Au3AgNi2 in P4/mmm
functional: EAM (force field)
remark: without LO-TO splitting
highest phonon wavenumber at q = 0 (without LO–TO splitting): 205 cm⁻¹